First-principles data

PET-OMat-S (machine-learned potential) predicts that Sc$_3$As$_2$Se (P$\bar{3}$m1) (uniaxially strained by +0.5% along [11$\bar{2}$0]) has an energy relative to the unstrained cell of 0.169 meV/atom and a uniaxial stress, positive in tension of 0.540 GPa.

rVV10 predicts that C$_6$H$_2$Ga$_2$Cl$_2$O$_4$ (P$\bar{1}$) (uniaxially strained by -0.8% along [100]) has an energy relative to the unstrained cell of 0.036 meV/atom and a uniaxial stress, positive in tension of -0.085 GPa.